{"formula": "α-cristobalite SiO₂(101) with a single-silanol density of 4.9 nm⁻²", "case": "band of the symmetric C-H stretch of CH2 bonded to C and O (the lower in wavenumber of 2 such; one mode per cell) at the reacting site after the step O-HfCl3* + glycol → O-HfCl2(OCH2CH2OH)* + HCl (earlier: HfCl4 binds at O-H and loses Cl as HCl), 1.6 nm² cell", "xc": "rev-vdW-DF2", "remark": "the product may have lower forms", "mean length of the bonds involved in the stretch [Å]": 1.107}
{"formula": "a-Si₃N₄ with NH₂ and NH surface densities of 4.3 and 4.3 nm⁻²", "case": "band of the antisymmetric Hf-Cl stretch of Cl bonded to Hf (mixed with the Hf-N stretch of NH2 bonded to Hf and Si; one mode per cell) at the reacting site after the step N-H* + HfCl4 → N-HfCl3* + HCl, 1.2 nm² cell", "xc": "r2SCAN+rVV10", "remark": "one small patch, and a learned potential made the glass; the product may have lower forms", "mean length of the bonds involved in the stretch [Å]": 2.342, "Cartesian interatomic force constant along the bond [eV/Å²]": 13.1}